DFT results

Compound & Symmetry & Theory & Result \\
\hline
monoclinic Ag$_{3}$SeF & P2$_{1}$/c, No. 14 & r2SCAN shifted to the HSE06 gap & RI (long-wavelength limit) 3.10; optical dielectric constant 9.60; n at 589 nm 3.28; long-wavelength Δn 0.798; birefringence at a wavelength of 589 nm 1.109; lowest photon energy with direct absorption coefficient α$_{dir}$ ≥ 1 μm⁻¹ 0.72 eV \\
monoclinic Sr$_{2}$Ag$_{2}$IrO$_{6}$ & C2/m, No. 12 & r2SCAN shifted to the HSE06 gap & RI (long-wavelength limit) 2.26; optical dielectric constant 5.09; n at 589 nm 2.59; long-wavelength Δn 0.172; birefringence at a wavelength of 589 nm 0.525; lowest photon energy with direct absorption coefficient α$_{dir}$ ≥ 1 μm⁻¹ 1.78 eV \\
SrAl2TiO6 & C2/c & r2SCAN shifted to the HSE06 gap & RI (long-wavelength limit) 1.75; optical dielectric constant 3.08; n at 589 nm 1.78; long-wavelength Δn 0.088; birefringence at a wavelength of 589 nm 0.092; Abbe value 44 \\
orthorhombic LaAlS$_{3}$ & Pna2$_{1}$, No. 33 & r2SCAN shifted to the HSE06 gap & RI (long-wavelength limit) 2.35; optical dielectric constant 5.52; n at 589 nm 2.46; long-wavelength Δn 0.044; birefringence at a wavelength of 589 nm 0.051; Abbe value 17 \\
triclinic ferric vanadate & - & r2SCAN+U shifted to the HSE06 gap & RI (long-wavelength limit) 2.16; optical dielectric constant 4.66; n at 589 nm 2.26; long-wavelength Δn 0.082; birefringence at a wavelength of 589 nm 0.090; Abbe value 15 \\
Zn2Fe3CrO8 & R-3m & r2SCAN+U shifted to the HSE06 gap & RI (long-wavelength limit) 2.13; optical dielectric constant 4.52; n at 589 nm 2.21; long-wavelength Δn 0.011; birefringence at a wavelength of 589 nm 0.018; Abbe value 16 \\
monoclinic UAg2CaS4 & Cm, No. 8 & r2SCAN shifted to the HSE06 gap & RI (long-wavelength limit) 2.65; optical dielectric constant 7.02; n at 589 nm 2.73; long-wavelength Δn 0.132; birefringence at a wavelength of 589 nm 0.371; lowest photon energy with direct absorption coefficient α$_{dir}$ ≥ 1 μm⁻¹ 1.68 eV \\
rhombohedral Cs$_{2}$MgMnF$_{6}$ & R3m, No. 160 & r2SCAN+U shifted to the HSE06 gap & RI (long-wavelength limit) 1.52; optical dielectric constant 2.32; n at 589 nm 1.53; long-wavelength Δn 0.002; birefringence at a wavelength of 589 nm 0.002; Abbe value 83 \\
cubic Rb$_{2}$ZnSnF$_{6}$ & Fm-3m, No. 225 & r2SCAN shifted to the HSE06 gap & RI (long-wavelength limit) 1.65; optical dielectric constant 2.73; n at 589 nm 1.69; Abbe value 26; lowest photon energy with direct absorption coefficient α$_{dir}$ ≥ 1 μm⁻¹ 5.11 eV; theoretical E$_{onset}$ − E$_{g}$ 0.64 eV \\
orthorhombic Nb$_{2}$SeSBr$_{2}$ & Imm2, No. 44 & r2SCAN shifted to the HSE06 gap & RI (long-wavelength limit) 3.05; optical dielectric constant 9.33; n at 589 nm 2.05; long-wavelength Δn 0.213; birefringence at a wavelength of 589 nm 1.274; lowest photon energy with direct absorption coefficient α$_{dir}$ ≥ 1 μm⁻¹ 0.89 eV \\
tetragonal MnTl$_{2}$SiPo$_{4}$ & I-42m, No. 121 & r2SCAN+rVV10 shifted to the HSE06 gap & RI (long-wavelength limit) 3.80; optical dielectric constant 14.4; n at 589 nm 4.50; long-wavelength Δn 0.028; birefringence at a wavelength of 589 nm 0.384; lowest photon energy with direct absorption coefficient α$_{dir}$ ≥ 1 μm⁻¹ 0.99 eV \\
monoclinic C$_{16}$H$_{9}$NO$_{6}$ & Pc, No. 7 & r2SCAN+rVV10 shifted to the HSE06 gap & RI (long-wavelength limit) 1.90; optical dielectric constant 3.61; n at 589 nm 2.02; long-wavelength Δn 0.268; birefringence at a wavelength of 589 nm 0.306; lowest photon energy with direct absorption coefficient α$_{dir}$ ≥ 1 μm⁻¹ 2.71 eV \\
orthorhombic Sr$_{3}$MgGeN$_{4}$ & Pnna, No. 52 & r2SCAN shifted to the HSE06 gap & RI (long-wavelength limit) 2.25; optical dielectric constant 5.06; n at 589 nm 2.37; long-wavelength Δn 0.028; birefringence at a wavelength of 589 nm 0.027; lowest photon energy with direct absorption coefficient α$_{dir}$ ≥ 1 μm⁻¹ 3.00 eV \\
trigonal RaCo$_{2}$F$_{6}$ & P-31m, No. 162 & r2SCAN+U shifted to the HSE06 gap & RI (long-wavelength limit) 1.50; optical dielectric constant 2.24; n at 589 nm 1.51; long-wavelength Δn 0.006; birefringence at a wavelength of 589 nm 0.007; Abbe value 76 \\
triclinic AuSeO$_{4}$ & P-1, No. 2 & r2SCAN+rVV10 shifted to the HSE06 gap & RI (long-wavelength limit) 2.58; optical dielectric constant 6.67; n at 589 nm 1.77; long-wavelength Δn 1.480; birefringence at a wavelength of 589 nm 1.281; lowest photon energy with direct absorption coefficient α$_{dir}$ ≥ 1 μm⁻¹ 1.11 eV \\
Rb2HfGe3O9 & P63/m & r2SCAN shifted to the HSE06 gap & RI (long-wavelength limit) 1.69; optical dielectric constant 2.86; n at 589 nm 1.71; long-wavelength Δn 0.041; birefringence at a wavelength of 589 nm 0.044; Abbe value 51 \\
tetragonal Ac$_{2}$MgN$_{2}$Br$_{2}$ & I4/mmm, No. 139 & r2SCAN+rVV10 shifted to the HSE06 gap & RI (long-wavelength limit) 2.31; optical dielectric constant 5.33; n at 589 nm 2.41; long-wavelength Δn 0.106; birefringence at a wavelength of 589 nm 0.120; lowest photon energy with direct absorption coefficient α$_{dir}$ ≥ 1 μm⁻¹ 3.10 eV \\
triclinic C$_{17}$H$_{17}$FO$_{2}$ & P-1, No. 2 & r2SCAN+rVV10 shifted to the HSE06 gap & RI (long-wavelength limit) 1.73; optical dielectric constant 3.01; n at 589 nm 1.77; long-wavelength Δn 0.259; birefringence at a wavelength of 589 nm 0.302; Abbe value 23 \\
CsXeF7 & P213 & r2SCAN shifted to the HSE06 gap & RI (long-wavelength limit) 1.73; optical dielectric constant 2.98; n at 589 nm 1.77; Abbe value 21; lowest photon energy with direct absorption coefficient α$_{dir}$ ≥ 1 μm⁻¹ 4.90 eV; theoretical E$_{onset}$ − E$_{g}$ 0.03 eV \\
triclinic RbGdP$_{2}$S$_{6}$ & P-1, No. 2 & r2SCAN+rVV10 shifted to the HSE06 gap & RI (long-wavelength limit) 2.24; optical dielectric constant 5.01; n at 589 nm 2.33; long-wavelength Δn 0.191; birefringence at a wavelength of 589 nm 0.211; Abbe value 19 \\
monoclinic NaWF$_{5}$ & C2/c, No. 15 & r2SCAN+U shifted to the HSE06 gap & RI (long-wavelength limit) 1.50; optical dielectric constant 2.24; n at 589 nm 1.51; long-wavelength Δn 0.053; birefringence at a wavelength of 589 nm 0.055; lowest photon energy with direct absorption coefficient α$_{dir}$ ≥ 1 μm⁻¹ 3.63 eV \\
KTlCdF6 & P312 & r2SCAN shifted to the HSE06 gap & RI (long-wavelength limit) 1.48; optical dielectric constant 2.18; n at 589 nm 1.49; long-wavelength Δn 0.034; birefringence at a wavelength of 589 nm 0.036; Abbe value 51 \\
triclinic C$_{8}$H$_{7}$Br$_{3}$N$_{2}$O$_{3}$ & P-1, No. 2 & r2SCAN+rVV10 shifted to the HSE06 gap & RI (long-wavelength limit) 1.75; optical dielectric constant 3.07; n at 589 nm 1.79; long-wavelength Δn 0.288; birefringence at a wavelength of 589 nm 0.331; Abbe value 25 \\
CsLiScBr5 & C2/c & r2SCAN+rVV10 shifted to the HSE06 gap & RI (long-wavelength limit) 1.81; optical dielectric constant 3.26; n at 589 nm 1.85; long-wavelength Δn 0.017; birefringence at a wavelength of 589 nm 0.017; Abbe value 22 \\
orthorhombic Li$_{2}$MnSiSe$_{4}$ & Pmn2$_{1}$, No. 31 & r2SCAN shifted to the HSE06 gap & RI (long-wavelength limit) 2.20; optical dielectric constant 4.86; n at 589 nm 2.30; long-wavelength Δn 0.035; birefringence at a wavelength of 589 nm 0.049; Abbe value 16 \\
cubic cesium lead chloride & Pm-3m, No. 221 & r2SCAN shifted to the HSE06 gap with spin–orbit coupling & RI (long-wavelength limit) 2.00; optical dielectric constant 4.00; n at 589 nm 2.13; lowest photon energy with direct absorption coefficient α$_{dir}$ ≥ 1 μm⁻¹ 1.50 eV; theoretical E$_{onset}$ − E$_{g}$ 0.12 eV; lowest photon energy with direct absorption coefficient α$_{dir}$ ≥ 10 μm⁻¹ 3.04 eV \\
monoclinic RbCu$_{2}$(CN)$_{3}$·H$_{2}$O & P2$_{1}$/c, No. 14 & r2SCAN+rVV10 shifted to the HSE06 gap & RI (long-wavelength limit) 1.81; optical dielectric constant 3.26; n at 589 nm 1.86; long-wavelength Δn 0.224; birefringence at a wavelength of 589 nm 0.243; Abbe value 19 \\
monoclinic Rb$_{2}$TlInBr$_{4}$ & P2/m, No. 10 & r2SCAN+rVV10 shifted to the HSE06 gap & RI (long-wavelength limit) 1.89; optical dielectric constant 3.59; n at 589 nm 1.96; long-wavelength Δn 0.008; birefringence at a wavelength of 589 nm 0.007; Abbe value 18 \\
orthorhombic K$_{7}$O$_{2}$I$_{3}$ & Cmmm, No. 65 & r2SCAN+rVV10 shifted to the HSE06 gap & RI (long-wavelength limit) 1.74; optical dielectric constant 3.01; n at 589 nm 1.79; long-wavelength Δn 0.026; birefringence at a wavelength of 589 nm 0.036; lowest photon energy with direct absorption coefficient α$_{dir}$ ≥ 1 μm⁻¹ 2.62 eV \\
orthorhombic Dy$_{3}$S$_{2}$Cl$_{5}$ & Pnma, No. 62 & r2SCAN shifted to the HSE06 gap & RI (long-wavelength limit) 2.10; optical dielectric constant 4.40; n at 589 nm 2.16; long-wavelength Δn 0.084; birefringence at a wavelength of 589 nm 0.100; Abbe value 24 \\
BaMgB2O5 & P21/c & r2SCAN shifted to the HSE06 gap & RI (long-wavelength limit) 1.67; optical dielectric constant 2.78; n at 589 nm 1.68; long-wavelength Δn 0.057; birefringence at a wavelength of 589 nm 0.060; Abbe value 66 \\
rhombohedral Ca$_{3}$MnCl$_{8}$ & R-3m, No. 166 & r2SCAN+U+rVV10 shifted to the HSE06 gap & RI (long-wavelength limit) 1.70; optical dielectric constant 2.90; n at 589 nm 1.73; long-wavelength Δn 0.040; birefringence at a wavelength of 589 nm 0.042; Abbe value 45 \\